HSE06 gives a Hᵢ-V_{Ge} pair in rutile GeO₂ (charge -2, spin 1/2, about Cs symmetry, nucleus: Ge with 6 O at 1.78 to 1.95 Å, 3.37 Å from the atom with the most spin, mean of 2 alike) (remark: the isotropic part lacks core polarization) a ⁷³Ge Fermi contact hyperfine interaction of 0.86 MHz and an anisotropic ⁷³Ge hyperfine coupling constant b (A∥ = a + 2b) of -0.08 MHz. optB88-vdW//r2SCAN+rVV10 predicts that the reaction [C4H9S]* + Hf(NMe2)4 → NMe2* + [C4H9S]Hf(NMe2)3 (Hf(NMe2)4 = tetrakis(dimethylamido)hafnium) at a full inhibitor layer of butanethiol (bound by BuSH → C4H9S* + H*; 0.7 per nm²) on amorphous SiO₂ after drying, with exposed, strained Si and a free OH coverage of 1.4 per nm² (supercell area of 1.45 nm²) (remark: not checked against measurements; one patch of a glass that a learned potential made; the slab has a lower form) has an E(adsorbed products) − E(separated reactants) of -1.22 eV. r²SCAN predicts that oxygen vacancy (V_O) in a-Ga₂O₃ (remark: a learned potential made the glass; probably too shallow; leaves out levels buried in the valence band) has a SD over sites of the filled KS defect level, q = 0 of 0.32 eV. harmonic transition-state theory on optB88-vdW//rev-vdW-DF2 predicts that the dissociation of SiFI₂* into SiFI* and I* on Si-terminated hexagonal MoSi₂(10-11) (remark: the same calculation in rev-vdW-DF2 missed its lab check on barriers; the surface itself rearranges) has a log₁₀(k_−1/s⁻¹), reverse step, per site with θ = 1 for each reacting adsorbate, T = 300 °C of 4.7.